LiGdIrH<sub>6</sub> in F-43m, #216; the free ion's multiplets; μ<sub>eff</sub> (free f ion, 300 K) 7.9 μB
Eu3Rh8B6 in Fmmm; the free ion's multiplets; μ<sub>eff</sub> (free f ion, 300 K) 7.9 μB